First-principles data

Calculations on the initial uptake of tricarbonyl(cycloheptatriene)molybdenum after the inhibitor butanal (100 Pa; a full layer wherever it stays) on bare (100) face of TiN vs. amorphous Al2O3 with 7.2 OH per nm² (at 10 Pa precursor) with transition-state theory on r2SCAN+rVV10 (no better than guessing on published processes) (remark: this method missed its lab check on sticking probabilities; first steps on ideal surfaces, not a film's selectivity; one patch of a glass that a learned potential made; the slab has a lower form; this approach missed its lab check on selectivity; uptake on Al2O3 is rough; uptake on TiN(100) may be too low) yield a base-10 logarithm of the TiN(100)-to-Al2O3 uptake rate ratio at 150 °C of -26.3, a base-10 logarithm of the TiN(100)-to-Al2O3 uptake rate ratio at 250 °C of -21.5 and a base-10 logarithm of the TiN(100)-to-Al2O3 uptake rate ratio at 350 °C of -18.2.
Calculations on Al(C2H5)2Cp adsorbed on Al/Ir-terminated IrAl(110) with detailed balance with unit sticking on r2SCAN+rVV10//rev-vdW-DF2 (remark: the same calculation in rev-vdW-DF2 missed its lab check on binding energies) yield a log10 of the thermal desorption rate constant k_des in s⁻¹ at 200 °C of -19.5, a log10 of the thermal desorption rate constant k_des in s⁻¹ at 300 °C of -12.4 and a log10 of the thermal desorption rate constant k_des in s⁻¹ at 400 °C of -7.4.